Calculated properties

formula	symmetry	method	energy of mixing from NaI and NaBr in the Fm-3m structure [meV/atom]
Na2IBr	P4/mmm, tetragonal	TPSS	20.67